At the r²SCAN level, Ca3CdHf4O12 (R3) shows a formation energy per atom of -3.41 eV atom⁻¹. At the r2SCAN+rVV10 level, In3ClF2 (P21/m, #11) shows a formation energy per atom of -1.57 eV atom⁻¹. At the r²SCAN level, Ta3Mo2B2 (Cmmm, #65) shows a formation energy per atom of -0.57 eV atom⁻¹. At the GGA-PBEsol level, Zr18Mo8B3 (C2/m, #12) shows a formation energy per atom of -0.15 eV atom⁻¹. At the r²SCAN level, Ca2BiScO6 (P21/c, #14) shows a formation energy per atom of -2.68 eV atom⁻¹. According to r²SCAN, Hf7SiO16 (P-4m2, #115) has a formation energy per atom of -3.64 eV atom⁻¹. At the r²SCAN level, Hf3B2N2 (P63/mmc, #194) shows a formation energy per atom of -1.54 eV atom⁻¹. According to r2SCAN+rVV10, Nb3N2 (R-3c, #167) has a formation energy per atom of -1.20 eV atom⁻¹. At the r²SCAN level, V2CrFe (Fm-3m, #225) shows a formation energy per atom of -0.06 eV atom⁻¹. At the r²SCAN level, YHfN2F (P-3m1) shows a formation energy per atom of -2.53 eV atom⁻¹. At the r²SCAN level, Ti8Ga4N (P4/mbm, #127) shows a formation energy per atom of -0.69 eV atom⁻¹. According to r²SCAN, Ta8ZnAl (P4/mmm) has a formation energy per atom of -0.06 eV atom⁻¹.